Calculated properties

When Mg₂Sc₆O(1 1 1) in Fm3̄m, cubic (20.8 Å film) is calculated with DFT (r2SCAN), the work function is 3.89 eV.